| Formula | Symmetry | System | Functional | Work function φ [eV] |
|---|---|---|---|---|
| (100) Sr11In3Ga4 surface | Fm-3m, #225 | Sr6In4 termination above 4 Sr | DFT (r2SCAN) | 2.96 |